LiNbOS (#25); DFT-PBE; lattice constant a 3.218 Å; lattice constant b 3.713 Å; lattice constant c 5.153 Å